Computed values

When Bi3SbV4O16 (space group P2) is calculated with PBEsol (remark: doubtful: the cell and its end members may not have kept one structure), the energy of mixing from BiVO4 and SbVO4 in the Pbcn structure is 0.685 meV/atom.
When Cd3InGaO6 (space group R3m) is calculated with LDA, the computed gap between filled and empty levels is 0.000 eV.